Ti substituting for Ni at the Σ3 (112)[1-10] symmetric tilt grain boundary in CsCl-type NiAl, segregant areal density 1.24 nm^-2
functional: RPBE
remark: not checked against measurements
segregation energy relative to the equivalent site in bulk NiAl (negative if bound), most stable site: -0.61 eV